Simulation summary

Task: estimate the r2SCAN+rVV10 result for the reaction O-H* + O-Mn(C5H5)* → (O)2Mn* + CpH (later ligand exchange; following O-H* + MnCp2 → O-Mn(C5H5)* + CpH; the grafted Mn is bonded to one O and one OH of the surface) on a-SiO₂ with 4.1 OH/nm² (periodic surface cell, 1.45 nm²) (remark: one patch of a glass that a learned potential made).
Answer: QTAIM (Bader) charge of the reacting O atom at the transition state -1.49 e, QTAIM (Bader) charge of the reacting H atom at the transition state 0.43 e and QTAIM (Bader) charge of the reacting Mn atom at the transition state 1.43 e

Task: estimate the B2GP-PLYP-D3(BJ)//ωB97X-D3(BJ) result for the gas-phase dissociative electron attachment e⁻ + Y(OH)(OEt)2 → Y(OH)(OEt)⁻ + OEt (remark: not checked against measurements; a structure keeps a stray imaginary mode).
Answer: thermodynamic energy threshold E_thr at 0 K 3.99 eV

Q: What does r2SCAN+rVV10 give for initially bare Si(111), with adatoms and rest atoms (2×2), after adsorbing 15.6 Br per nm² (1.53 nm² cell) (remark: a rebuilt layer, which a real surface needn't reach)?
A: The ⟨q_Bader⟩ before modification, lifted surface Si bonded to 2 added Br is 0.13 e, the post-modification mean Bader charge, lifted surface Si bonded to 2 added Br is 1.33 e, the mean length before the modification step of the back bonds to silicon that remain intact, at a lifted surface silicon atom bonded to 2 of the added bromine atoms is 2.470 angstrom and the mean Si–Si back-bond length after modification (intact bonds, lifted surface Si bound to 2 added Br) is 2.438 angstrom.

Q: What does HSE06 hybrid DFT give for a H–O defect pair (Hᵢ–Oᵢ) in 4H-SiC in No. 186 (spin magnetic moments of 1 and 0 μB in charge states 0 and -1, respectively, metastable in charge state 0) (remark: one charge is never the lowest (negative U); such values missed their lab check)?
A: The full width at half maximum of the emission band at 0 K for electron capture at charge 0 is 0.64 eV.

Task: estimate the HSE06 hybrid DFT result for Ga on As's site near the interface of pseudomorphic In0.5Ga0.5As on InP(001) (6.7 Å into the In0.5Ga0.5As from interface 1, at a site bonded to 2 Ga + 2 In, Fermi level at the VBM of In0.5Ga0.5As, against α-Ga and grey As) (remark: one site in one model; a hybrid's energy for a metal is a doubtful reference; not checked against measurements).
Answer: defect formation energy in charge state 0 2.23 eV, defect formation energy in charge state -1 2.68 eV and defect formation energy in charge state -2 3.44 eV

Q: What does r2SCAN meta-GGA give for an O atom (bonded to 3 Ga; 2.46 Å from the defect) at an O vacancy (charge +2; the missing O was bonded to 4 Ga; nearest metals Ga at 2.1 Å, Ga at 2.2 Å, Ga at 2.3 Å, Ga at 2.5 Å and Ga at 3.4 Å) in amorphous Ga2O3 (remark: not checked against measurements; a learned potential made the glass; without the cell's charged background, about 0.2 eV higher per unit of positive charge; with the core hole its sign may differ)?
A: The ΔEB(O 1s, initial state) with respect to the pristine-film O average is 0.23 eV and the initial-state ΔBE(O 1s) vs. the same atom without the defect is 0.76 eV.

Q: What does r2SCAN ΔSCF give for C on O's site next to C on O's site in monoclinic ZrO2 in P21/c (charge 0, on the O site with 4 Zr at 2.15 to 2.27 Å and the O site with 3 Zr at 2.05 to 2.16 Å, atom: C with 1 C at 1.37 Å and 4 Zr at 2.16 to 2.52 Å, part of the defect) (remark: such values missed their lab check; less sure, as charge may have moved towards the hole)?
A: The C 1s core-level shift with respect to the carbon interstitial in the +4 charge state is -9.33 eV and the final-state relaxation contribution to the C 1s BE shift (reference: C interstitial at charge +4) is -1.30 eV.

Q: What does LAK on r2SCAN geometries give for an O atom (bonded to 1 Ga and 3 Zn; 3.09 Å from the defect) at an O vacancy holding two H (charge 0; as two H on metals; the missing O was bonded to 4 Zn; nearest metals Zn at 2.0 Å, Zn at 2.1 Å, Zn at 2.4 Å, Zn at 2.8 Å and Zn at 2.9 Å) in gallium zinc oxide (amorphous, 1 Ga per 5 Zn) (remark: such values missed their lab check; a learned potential made the glass; includes a lasting rearrangement of the glass)?
A: The electric quadrupole coupling constant C_Q of the O-17 nucleus is 3.93 MHz.

Task: estimate the RPBE on r2SCAN+rVV10 geometries result for a shorted capacitor of wurtzite Al0.67Sc0.33N (0001) between Mo(110) electrodes (8 cation planes thick, ordered alloy with zigzag chains of the rarer cation, bcc Mo strained to fit the film, single domain, with Mg in place of all the outermost cations at its top interface, polarized away from the top interface) (remark: not checked against measurements).
Answer: out-of-plane electric field in the film (negative when opposite to the polarization) -1.6 MV/cm

Q: What does HISS give for the carbon interstitial (C_i) in the vicinity of the SiO₂–4H-SiC(11̄00) interface (1.2 Å into amorphous SiO₂ from interface 2, bonded to 1 C + 3 Si at charge +2 and to 4 Si at charge -2) (remark: one site in one model; includes a wider rearrangement of the stack; the defect moves or rebonds away from this site; not converged with the cell's size; the same calculation in HSE06 missed its lab check)?
A: The Fermi level above the 4H-SiC VBM at which charge states +1 and 0 have equal formation energy is 1.71 eV and the Fermi level above the 4H-SiC VBM at which charge states 0 and -1 have equal formation energy is 2.00 eV.

Q: What does HSE06 hybrid DFT give for interstitial N in HfZrO4 in Pc (net spin 0 μB at charge +1 and 1 μB at charge 0)?
A: The configuration coordinate displacement ΔQ for the +1/0 transition is 4.91 amu^½ Å and the largest atomic displacement between the +1 and 0 charge states is 0.65 angstrom.

Q: What does harmonic transition-state theory on r2SCAN+rVV10//rev-vdW-DF2 give for Al(C₂H₅)₃(a) → Al(C₂H₅)₂(a) + C₂H₅(a) on Al-terminated Al₃Ti(110) with 2.9 adsorbed CH₃CH(CH₃)O per nm² (cell cross-section 1.4 nm^2) (remark: the same calculation in rev-vdW-DF2 missed its lab check on clean surfaces' barriers; an adsorbed state may be short-lived; the layer rearranges into a lower form than its reference; may be too fast, as any rise to the separated fragments isn't counted)?
A: The decadic logarithm of the forward rate coefficient in s⁻¹ at 200 °C is 9.1, the decadic logarithm of the forward rate coefficient in s⁻¹ at 300 °C is 9.3 and the decadic logarithm of the forward rate coefficient in s⁻¹ at 400 °C is 9.5.

Q: What does RPBE + harmonic transition-state theory on rescaled rev-vdW-DF2 geometries and vibrations give for outward diffusion of O at the Si-terminated TaSi2(10-12) surface (the most weakly bound atom of an adsorbed layer of 9.8 O atoms/nm² (10 per cell), with the others left on the surface, from its most stable site up to 2.15 Å deep to that on the surface) (remark: not checked against measurements; a whole plane shifted sideways, so it may depend on the slab's size)?
A: The log₁₀[k(200 °C)/s⁻¹] is -11.6, the log₁₀[k(300 °C)/s⁻¹] is -7.3 and the log₁₀[k(400 °C)/s⁻¹] is -4.3.

Task: estimate the r2SCAN+rVV10 result for the reaction SiH2Cl* → SiH2* + Cl* (further dissociation; following SiH2Cl2 → SiH2Cl* + Cl*; the grafted Si is bonded to three Co of the surface) on Co(0001) clean surface (periodic surface cell, 0.84 nm²).
Answer: QTAIM (Bader) charge of the reacting Co atom at the transition state 0.07 e, QTAIM (Bader) charge of the reacting Si atom at the transition state 1.62 e and QTAIM (Bader) charge of the reacting Cl atom at the transition state -0.66 e

Q: What does rev-vdW-DF2 give for the reaction Ni(CH2CHCH2)(Cp)* → Ni(CH2CHCH)(Cp)* + H* on Ni-terminated δ-Ni2Si(100) (axes b < a < c) precovered with 3.8 Cl per nm² (cell cross-section 1.05 nm^2) (remark: this method missed its lab check on clean surfaces' barriers; the barrier may be too high, as the path starts above the reactants' lowest state; the layer rearranges into a higher form than its reference, and a lower one may exist)?
A: The transition-state energy referenced to the vapor-phase reactant is -1.81 eV.

Q: What does HSE06+D3(BJ)//r2SCAN+rVV10 give for an isolated Ti adatom on single-layer hexagonal BN (remark: the same calculation in r2SCAN+rVV10 missed its lab check on metal adatoms)?
A: The adsorption energy relative to the free atom (negative = bound) is -0.669 eV.

Task: estimate the RPBE on r2SCAN geometries result for substitutional Ti (TiAu) in Au in No. 225 (remark: not checked against measurements; a moment differs between the k-meshes).
Answer: dissolution energy of Ti, referenced to bulk Ti -0.93 eV

Task: estimate the r2SCAN with HSE06 band edges result for Ag on Y's site in YAG (Y3Al5O12) in Ia-3d.
Answer: lower limit of the stable charge states -2 e

Q: What does r2SCAN molecular dynamics give for the recoil ejection of N from the surface of bare θ-TaN(0001), ending in Ta (kick along the outward normal to the N atom, which has 6 N-Ta bonds to the surface and lies 1.47 Å below the highest atom, 0.89 nm² cell at 0 K, one trajectory after a recoil of 11.13 eV)?
A: The elevation of N relative to its starting height at an elapsed time of 38.28 fs is 3.57 angstrom, the elevation of N relative to its starting height at an elapsed time of 45.78 fs is 4.01 angstrom, the elevation of N relative to its starting height at an elapsed time of 57.66 fs is 4.54 angstrom, the elevation of N relative to its starting height at an elapsed time of 72.64 fs is 5.07 angstrom and the elevation of N relative to its starting height at an elapsed time of 86.63 fs is 5.50 angstrom.

Q: What does transition-state theory on r2SCAN+rVV10 give for the reaction N-H* + SiHMe3 → N-SiMe3* + H2 (first ligand exchange) on β-Si₃N₄(0001) with NH₂ at 6.0 × 10¹⁴ cm⁻² and NH at 6.0 × 10¹⁴ cm⁻² (slab area 1.50 nm² per cell) (remark: this method missed its lab check on barriers)?
A: The log10 reaction rate (s⁻¹ per free site, from the gas, 1 Torr, 100 °C) is -18.6, the log10 reaction rate (s⁻¹ per free site, from the gas, 1 Torr, 200 °C) is -14.6, the log10 reaction rate (s⁻¹ per free site, from the gas, 1 Torr, 300 °C) is -12.0, the log10 reaction rate (s⁻¹ per free site, from the gas, 1 Torr, 400 °C) is -10.2, the log_10 k(100 °C) for barrier crossing by the adsorbed reactant (k in s⁻¹) is -11.2 and the log_10 k(200 °C) for barrier crossing by the adsorbed reactant (k in s⁻¹) is -6.4.

Task: estimate the transition-state theory on ωB97M-V//r2SCAN+rVV10 result for the reaction O-AlBr2* + H2O → O-AlBr(OH)* + HBr (co-reactant's ligand exchange; following O-H* + AlBr3 → O-AlBr2* + HBr; the grafted Al is bonded to one O and two OH of the surface) on hydroxylated α-Al₂O₃(0001) with 15.3 bridging OH/nm² (periodic surface cell, 1.37 nm²) (remark: r2SCAN+rVV10 missed its lab check on barriers; a lower path may exist; the products lie above the transition state; the saddle may be that of another motion).
Answer: base-10 logarithm of the rate constant (s⁻¹) at 400 °C, with the adsorbed state as the initial state 10.1

Task: estimate the DFT-LDA result for tetragonal (P42/nmc) HfO2 with Lu on 6.25% of the cation sites and compensating vacancies on 1.56% of the O sites (clamped to the polar phase's (111) plane at +2% biaxial strain, in its own lowest orientation, one quasi-random Hf30Lu2O63 cell) (remark: not checked against measurements; the tetragonal cell is distorted, and is tetragonal only on average).
Answer: calculated bandgap energy (counting any defect levels) 4.2 eV

Task: estimate the RPBE//r2SCAN+rVV10 result for the ligand transfer F* + HCl → Cl* + HF, which hands Cl to a top In atom (originally bonded to 3 O and 3 F) on F-covered bixbyite In₂O₃(111) with 3.4 F atoms per nm² (1.78 nm^2 surface supercell) (remark: not checked against measurements; the reagent may bind far more strongly at the surface's O).
Answer: pre-reaction adsorption energy, negative for a bound state 0.10 eV

Q: What does r2SCAN+rVV10 give for Pca2₁ HfO₂ with Y on 12.5% and Mo on 6.25% of the cation sites (σ = 0, Hf₂₆Y₄Mo₂O₆₄ SQS (one configuration), monodomain, direction 1 = longest axis, direction 3 = +P defined from the fluorite structure)?
A: The e33 (clamped-ion) is 0.59 C/m2, the internal-strain term of e33 is -2.26 C/m2 and the C33 at fixed internal atomic coordinates is 440 GPa.